## Tl3BS3 (P21/m)
BSE on r2SCAN results
boron K-edge XANES linear dichroic signal: 18.03 Mb